Simulation summary

- α-CaF₂, P atom occupying a F lattice site: HSE06 lowest stable charge -2 e
- wurtzite GaN, Mn atom occupying a Ga lattice site: DD-RSH-CAM (remark: this method missed its lab check) lowest stable charge -1 e